B3LYP-D4/C-PCM gives the first intermediate in the aqueous cleavage of the Si-Si bond of SiF3-SiH2PH2 (a cluster model of phosphorus-doped silicon) by HF2⁻ (3 further explicit waters, etchant at 1 mol/L, associative path; at this point: adduct) a distance between the central Si and the leaving Si of 2.341 Å.

B3LYP-D4/C-PCM gives the first transition state in the aqueous cleavage of the Si-Si bond of SiH2(OH)-SiH3 (a cluster model of silicon) by F⁻ with NH4⁺ (3 further explicit waters, etchant at 1 mol/L, its parts already together, associative path; at this point: Si-F forms) a distance between the central Si and the leaving Si of 2.341 Å, an absolute value of the imaginary frequency of 82 cm^-1, an incipient Si–F bond length of 2.293 Å and a ∠(incoming group···central atom–leaving group) of 76 °.

B3LYP-D4/C-PCM predicts that the first transition state in the aqueous oxidation of the Si-Si bond of Si(OH)3-SiH2PH2 (a cluster model of phosphorus-doped silicon) by H2O2 (3 further explicit waters, etchant at 1 mol/L, multistep oxidation; at this point: Si-O forms and H transfer) has a distance between the central Si and the leaving Si of 2.350 Å, an absolute value of the imaginary frequency of 380 cm^-1, an incipient Si–O bond length of 1.968 Å and a ∠(incoming group···central atom–leaving group) of 88 °.

B3LYP-D4/C-PCM predicts that the second transition state in the aqueous cleavage of the Si-Si bond of SiH(SiH3)(OH)-SiH3 (a cluster model of silicon) by F⁻ with NH4⁺ (3 further explicit waters, etchant at 1 mol/L, its parts already together, associative path; at this point: Si-Si breaks) has a distance between the central Si and the leaving Si of 2.993 Å and an absolute value of the imaginary frequency of 122 cm^-1.